With r2SCAN, we obtain for a Ga atom (bonded to 5 O; 3.60 Å from the defect) at interstitial H (charge -1; as H on metal; nearest metals Zn at 1.7 Å, In at 1.9 Å, Ga at 3.1 Å, Ga at 3.4 Å and Zn at 3.4 Å) in low-density a-InGaZnO4 (ρ = 5.53 g/cm³) (remark: not checked against measurements; a learned potential made the glass; usually not the lowest form at this charge; without the cell's charged background, about 0.2 eV higher per unit of positive charge; with the core hole its sign may differ) a Ga 1s binding energy shift in the initial-state approximation, relative to the Ga mean in the pristine film of -0.52 eV and an initial-state chemical shift of the Ga 1s XPS binding energy from the same atom's defect-free value of -0.36 eV.